Computed values

When a sheet of WSTe (Pmma) (2-layer stack) is calculated with DFT (r2SCAN), the ionization potential is 5.04 eV.
When BaPtZn (P63/mmc) is calculated with MS-B86bl, the D(E) averaged from about 0.4 eV below to about 0.4 eV above E_F is 0.423 states/eV per atom.